Computed values

We ran LAK on Mg₂Pt₃Si in R3̄m, no. 166 and found that its electronic DOS in a window of about ±0.4 eV centered on the Fermi energy is 0.246 states/eV per atom.
When the neutral point defect Va_Hg in HgPbO₃ in R3̄, no. 148 (40-atom cell) is calculated with DFT-LDA, the total magnetization of the cell is 2.074 μ_B and the largest single-site spin moment (m_max) is 0.158 μ_B.